Computed values

1. an N vacancy near the interface of SiO2 on Si3N4, 1.8 Å into the amorphous Si3N4 from interface 1, at a site bonded to 3 Si: HSE06 (remark: one site in one model; the defect moves or rebonds away from this site; this method missed its lab check) isotropic Si-29 hyperfine coupling of the atom with the most spin (charge state 0) -263.2 MHz
2. an O vacancy near the interface of SiO2 on Si0.75Ge0.25(110) strained to Si, 5.5 Å into the amorphous SiO2 from interface 2, at a site bonded to 2 Si: HSE06 (remark: one site in one model; this method missed its lab check) isotropic Si-29 hyperfine coupling of the atom with the most spin (charge state +1) -1138.3 MHz
3. interface model 4 of SiO₂ on Si(001), Si dangling bond (backed by three Si, a model of the Pb1 centre) near the interface, 0.8 Å into the Si from interface 2: HSE06 (remark: one site in one model; this method missed its lab check) isotropic Si-29 hyperfine coupling of the atom with the most spin (charge state 0) -320.5 MHz
4. near-interfacial V_O in a stack of nitrided SiO₂ on the polar basal planes of 4H-SiC, 5.5 Å into the amorphous SiO2 from interface 1, the Si face, (0001), of 4H-SiC against nitrided SiO2, at a site bonded to 2 Si: HSE06 (remark: one site in one model; this method missed its lab check) isotropic Si-29 hyperfine coupling of the atom with the most spin (charge state +1) -1113.5 MHz